r²SCAN gives intermetallic Nb3Ir (No. 223) a distance between nearest niobium atoms of 2.57 Å and a dNN(Nb–Ir) of 2.88 Å.